Simulation summary

We ran r2SCAN meta-GGA on scandium impurity atoms dissolved in Ti$_{2}$N (P4$_{2}$/mnm) (rich limits set by the pure elements or spontaneous vacancies, ignoring other compounds) (remark: this method missed its lab check) and found that its equilibrium activation energy of diffusion by Ti vacancies, from its most stable site (Ti-rich) is 6.19 eV and its equilibrium activation energy of diffusion by Ti vacancies, from its most stable site (N-rich) is 3.98 eV.